Simulation summary

interstitial O near the orthorhombic Hf$_{0.5}$Zr$_{0.5}$O$_2$(100)/amorphous Al$_2$O$_3$ interface, 0.6 Å into the orthorhombic Hf0.5Zr0.5O2 from interface 1, bonded to 1 Hf + 1 O + 1 Zr at charge 0, bonded to 2 Al + 1 Hf + 1 Zr at charge -2
functional: TASK
remark: one site in one model; shallow levels aren't counted; the defect moves or rebonds away from this site; its depth differs with its charge
stable charge state with the Fermi level at the VBM of orthorhombic Hf$_{0.5}$Zr$_{0.5}$O$_2$: 0.00 e
stable charge state with the Fermi level at the CBM of orthorhombic Hf$_{0.5}$Zr$_{0.5}$O$_2$: -2 e